{"compound": "Rh(111) with adsorbed CH3CNH", "method": "rev-vdW-DF2", "minimum adsorbate–surface C–Rh distance [Å]": 2.00, "minimum adsorbate–surface N–Rh distance [Å]": 2.04, "C–H bond distance in the adsorbate [Å]": 1.10, "C–C bond length in the adsorbate [Å]": 1.50, "C–N bond distance in the adsorbate [Å]": 1.36, "N–H bond distance in the adsorbate [Å]": 1.03}